r2SCAN+rVV10 gives Y<sub>4</sub>SnSbN [#63] a field gradient Vzz (Sn) of -4.07 ×10²¹ V/m², a field gradient's asymmetry (Sn) of 0.08, a field gradient Vzz (Sb) of -4.60 ×10²¹ V/m², a field gradient's asymmetry (Sb) of 0.11, a quadrupole coupling size (Sb) of 60.3 MHz and a highest NQR line (Sb) of 18.1 MHz.
r2SCAN+U predicts that Pu<sub>3</sub>O<sub>5</sub>N [#15] has a field gradient Vzz (N) of -1.73 ×10²¹ V/m², a field gradient's asymmetry (N) of 0.38, a quadrupole coupling size (N) of 0.854 MHz and a highest NQR line (N) of 0.722 MHz.
r2SCAN+rVV10 gives NaLiZn<sub>2</sub>Cl<sub>6</sub> [#15] a field gradient Vzz (Na) of 0.22 ×10²¹ V/m², a field gradient's asymmetry (Na) of 0.44, a quadrupole coupling size (Na) of 0.542 MHz, a highest NQR line (Na) of 0.279 MHz, a field gradient Vzz (Li) of -0.093 ×10²¹ V/m² and a field gradient's asymmetry (Li) of 0.27.
r2SCAN+U gives Fr<sub>2</sub>NpO<sub>2</sub>Br<sub>4</sub> [#14] a field gradient Vzz (Fr) of 3.32 ×10²¹ V/m², a field gradient's asymmetry (Fr) of 0.49, a field gradient Vzz (O) of 1.95 ×10²¹ V/m², a field gradient's asymmetry (O) of 0.25, a quadrupole coupling size (O) of 1.21 MHz and a highest NQR line (O) of 0.357 MHz.
r2SCAN+rVV10 gives CsZnIn<sub>2</sub>Br<sub>5</sub> [#140] a field gradient Vzz (Cs) of -1.11 ×10²¹ V/m², a field gradient's asymmetry (Cs) of 0.00, a quadrupole coupling size (Cs) of 0.092 MHz, a highest NQR line (Cs) of 0.020 MHz, a field gradient Vzz (Zn) of -1.47 ×10²¹ V/m² and a field gradient's asymmetry (Zn) of 0.00.
r²SCAN gives K<sub>3</sub>Na<sub>2</sub>NpO<sub>6</sub> [#12] a field gradient Vzz (Na) of 0.97 ×10²¹ V/m², a field gradient's asymmetry (Na) of 0.23, a quadrupole coupling size (Na) of 2.44 MHz, a highest NQR line (Na) of 1.23 MHz, a field gradient Vzz (Np) of 3.10 ×10²¹ V/m² and a field gradient's asymmetry (Np) of 0.25.
r²SCAN predicts that lithium ozonide [#44] has a field gradient Vzz (Li) of -0.064 ×10²¹ V/m², a field gradient's asymmetry (Li) of 0.32, a quadrupole coupling size (Li) of 0.062 MHz and a highest NQR line (Li) of 0.031 MHz.
r²SCAN gives BaCaAu<sub>5</sub>Si<sub>2</sub> [#123] a field gradient Vzz (Ba) of 1.16 ×10²¹ V/m², a field gradient's asymmetry (Ba) of 0.00, a quadrupole coupling size (Ba) of 6.60 MHz, a highest NQR line (Ba) of 3.30 MHz, a field gradient Vzz (Ca) of -0.92 ×10²¹ V/m² and a field gradient's asymmetry (Ca) of 0.00.
r²SCAN gives baddeleyite-type niobium(V) oxynitride a field gradient Vzz (Nb) of -5.01 ×10²¹ V/m², a field gradient's asymmetry (Nb) of 0.86, a quadrupole coupling size (Nb) of 38.8 MHz, a highest NQR line (Nb) of 6.05 MHz, a field gradient Vzz (O) of -2.79 ×10²¹ V/m² and a field gradient's asymmetry (O) of 0.94.
r²SCAN gives CrMnAlC [#164] a field gradient Vzz (Cr) of -1.38 ×10²¹ V/m², a field gradient's asymmetry (Cr) of 0.00, a quadrupole coupling size (Cr) of 5.01 MHz, a highest NQR line (Cr) of 2.50 MHz, a field gradient Vzz (Mn) of 0.74 ×10²¹ V/m² and a field gradient's asymmetry (Mn) of 0.00.
r²SCAN gives NiAs-type iron monoantimonide a field gradient Vzz (Fe) of -3.15 ×10²¹ V/m², a field gradient's asymmetry (Fe) of 0.17, a field gradient Vzz (Sb) of 10.3 ×10²¹ V/m², a field gradient's asymmetry (Sb) of 0.54, a quadrupole coupling size (Sb) of 135 MHz and a highest NQR line (Sb) of 38.5 MHz.
r2SCAN+rVV10 predicts that GeSeS [#25] has a field gradient Vzz (Ge) of -0.52 ×10²¹ V/m², a field gradient's asymmetry (Ge) of 0.45, a quadrupole coupling size (Ge) of 2.49 MHz, a highest NQR line (Ge) of 0.407 MHz, a field gradient Vzz (Se) of -49.2 ×10²¹ V/m² and a field gradient's asymmetry (Se) of 0.33.
r²SCAN predicts that SrMg<sub>9</sub>Al<sub>3</sub> [#12] has a field gradient Vzz (Sr) of -1.67 ×10²¹ V/m², a field gradient's asymmetry (Sr) of 0.16, a quadrupole coupling size (Sr) of 12.3 MHz and a highest NQR line (Sr) of 2.05 MHz.
r2SCAN+rVV10 gives CsRb<sub>2</sub>Br<sub>3</sub> [#164] a field gradient Vzz (Cs) of -3.03 ×10²¹ V/m², a field gradient's asymmetry (Cs) of 0.00, a quadrupole coupling size (Cs) of 0.252 MHz, a highest NQR line (Cs) of 0.054 MHz, a field gradient Vzz (Rb) of 0.57 ×10²¹ V/m² and a field gradient's asymmetry (Rb) of 0.00.
r²SCAN predicts that KBa4Ti5O14F [P4/mmm] has a field gradient Vzz (K) of -1.07 ×10²¹ V/m², a field gradient's asymmetry (K) of 0.00, a quadrupole coupling size (K) of 1.56 MHz, a highest NQR line (K) of 0.779 MHz, a field gradient Vzz (F) of 8.11 ×10²¹ V/m² and a field gradient's asymmetry (F) of 0.00.
r2SCAN+U predicts that BaSmCuO<sub>2</sub>(BO<sub>3</sub>) [#100] has a field gradient Vzz (Ba) of 8.33 ×10²¹ V/m², a field gradient's asymmetry (Ba) of 0.00, a quadrupole coupling size (Ba) of 47.5 MHz, a highest NQR line (Ba) of 23.8 MHz, a field gradient Vzz (Cu) of -9.33 ×10²¹ V/m² and a field gradient's asymmetry (Cu) of 0.12.